DFT results

An In atom (bonded to 5 O at 2.06 to 2.27 Å) in InGaZnO4 in the amorphous state (quenched structure 6, no defects) was studied in r2SCAN with semicore states (remark: such values missed their lab check, which had only other elements; a learned potential made the glass), where its ¹¹⁵In quadrupolar coupling constant C_Q equals -200 MHz.